formula & system & theory & remark & result \\
\hline
a Si vacancy near the interface of Si3N4 on Si(001) & 5.4 Å into the Si from interface 1, at a site bonded to 4 Si & HSE & one site in one model; one charge is only metastable; this method missed its lab check & vertical charge transition level above the Si VBM (charge +2 → +1) 0.04 eV; reorganization energy in the final charge state, q = +2 → +1 0.16 eV; vertical charge transition level above the Si VBM (charge +1 → +2) -0.30 eV; reorganization energy in the final charge state, q = +1 → +2 0.17 eV; ΔQ between the relaxed geometries of charge states +2 and +1 2.4 amu^½ Å \\
an O vacancy near the interface of nitrided SiO2 on Si(001) & 0.9 Å into the Si from interface 1, at a site bonded to 2 Si & HSE & one site in one model; one charge is only metastable; this method missed its lab check; includes rebonding & vertical charge transition level above the Si VBM (charge -1 → 0) 0.62 eV; reorganization energy in the final charge state, q = -1 → 0 2.37 eV; ΔQ between the relaxed geometries of charge states 0 and -1 9.1 amu^½ Å \\
near-interface V_Si in the HfO$_2$/SiO$_2$/Si(001) gate stack & in Si, 1.7 Å from interface 1 (upper Si(001) face in contact with SiO$_2$), site coordinated by 4 Si & HSE & one site in one model; one charge is only metastable; includes a wider rearrangement of the stack; not converged with the cell's size; this method missed its lab check & vertical charge transition level above the Si VBM (charge -1 → -2) 1.32 eV; reorganization energy in the final charge state, q = -1 → -2 0.14 eV; vertical charge transition level above the Si VBM (charge -2 → -1) 0.99 eV; reorganization energy in the final charge state, q = -2 → -1 0.19 eV; ΔQ between the relaxed geometries of charge states -1 and -2 2.1 amu^½ Å \\